DFT results

amorphous Ge45Si15Se40 was studied in r2SCAN with HSE06's shift (remark: a learned potential made the glass), where its refractive index at a wavelength of 1550 nm equals 3.601.

Within r2SCAN with HSE06's shift, amorphous Ge19Se72S9 (remark: a learned potential made the glass) is found to have a refractive index at a wavelength of 1550 nm of 2.423.

Within r2SCAN with HSE06's shift, amorphous As31Sb29Se40 (remark: a learned potential made the glass) is found to have a refractive index at a wavelength of 1550 nm of 3.587.

Within r2SCAN with HSE06's shift, amorphous Ge17Te45Se38 (remark: a learned potential made the glass) is found to have a refractive index at a wavelength of 1550 nm of 3.536.

Within r2SCAN with HSE06's shift, amorphous Si23As18Te18Se41 (remark: a learned potential made the glass) is found to have a refractive index at a wavelength of 1550 nm of 2.604.

amorphous As36S64 was studied in r2SCAN with HSE06's shift (remark: a learned potential made the glass), where its refractive index at a wavelength of 1550 nm equals 2.400.

amorphous Ge7Sb40Te53 was studied in r2SCAN with HSE06's shift (remark: a learned potential made the glass), where its refractive index at a wavelength of 1550 nm equals 5.120.

amorphous As32Te29Se39 was studied in r2SCAN with HSE06's shift (remark: a learned potential made the glass), where its refractive index at a wavelength of 1550 nm equals 3.452.